LiCuF2 in P4/mmm by PET-MAD-S 1.6 (machine-learned potential) -> V/N 10.3 Å³/atom